DFT results

- Sc4IrCoNi2 [R-3m], (11-20) surface, 4.4 Å film: PBEsol surface energy per unit area 1.55 J m⁻²
- TiNiAs [Pnma]: r2SCAN theoretical bandgap energy 0.00 eV
- (1 1 0) β-H₃RbSi surface, 14.0 Å thick film: r2SCAN surface energy per unit area 0.16 J m⁻²
- Ga₄N₃P [R3m]: r2SCAN ΔE_f -0.40 eV atom⁻¹
- (101̄1) O₃ScY surface [R3̄], 9.1 Å thick film: r2SCAN+D3(BJ)-ATM VBM depth below vacuum 4.69 eV
- (0 1 0) Al₃HfNiRh₂Zr₂ surface [Amm2], 18.2 Å thick film: HSE06 theoretical bandgap energy 0.00 eV
- K₂Se₄SrZn₂ [C2/m]: PBEsol+D3(BJ) (remark: doubtful: it includes the strain energy of another functional's geometry) ΔE_f -1.17 eV atom⁻¹
- Mg₆SeTe₅ [C2/m]: HSE06 ΔE_f -1.03 eV atom⁻¹
- Sr2Mg2Ag3AuZn2 [C2]: PET-MAD-S 1.6 (machine-learned potential) speed of sound (shear waves, polycrystal) 1.603 km/s, elastic-constant Debye temperature T_D 189.4 K
- LaMn₄Si₄Y [P4/mmm], neutral Mn_Si center (4-fold site), supercell size: 30 atoms: HSE06 electronic DOS in a window of about ±0.4 eV centered on the Fermi energy 0.424 states/eV per atom, spin polarization ratio near the Fermi energy -20.57 %, net magnetic moment of the simulation cell (spin only) 48.18 Bohr magnetons, maximum local spin moment 3.895 Bohr magnetons
- In₂La₂Pd [C2/m]: PBEsol mean atomic volume 27.8 Å³ per atom
- Bi₂F₈Zn [C2/m]: PBEsol bulk modulus K 68 GPa